Simulation summary

- Al3 Ni1 Ru2 in P4/mmm: GGA-PBEsol ρλ along the c-axis 15.59 10⁻¹⁶ Ω m²
- RuO2 in P42/mnm: DFT-LDA ρλ along the c-axis 11.59 10⁻¹⁶ Ω m²
- BaCaAlAu2 in I-4m2: r²SCAN ρλ along the c-axis 31.17 10⁻¹⁶ Ω m²
- La2Cu2GeSi in P4mm: r²SCAN ρλ along the c-axis 85.76 10⁻¹⁶ Ω m²
- Ru1 Si1 Y1 in P4/nmm: r²SCAN ρλ along the c-axis 17.07 10⁻¹⁶ Ω m²
- Cu1 In1 La2 Si2 in P-6m2: GGA-PBEsol (remark: doubtful: two programs disagree under PBEsol) ρλ along the c-axis 50.26 10⁻¹⁶ Ω m²
- Ag1 In2 in P4/mmm: GGA-PBEsol ρλ along the c-axis 12.41 10⁻¹⁶ Ω m²
- ZnAgCu in I4mm: r²SCAN ρλ along the c-axis 9.522 10⁻¹⁶ Ω m²
- Al3 Ni1 Rh1 Ru1 in P4mm: r²SCAN ρλ along the c-axis 27.91 10⁻¹⁶ Ω m²
- Cu3 V2 Zn1 in P4/mmm: r²SCAN ρλ along the c-axis 14.66 10⁻¹⁶ Ω m²
- LaPt2CuSi2 in P-3m1: r²SCAN ρλ along the c-axis 20.55 10⁻¹⁶ Ω m²
- CaMgRh2Ge2 in P-3m1: r²SCAN ρλ along the c-axis 20.84 10⁻¹⁶ Ω m²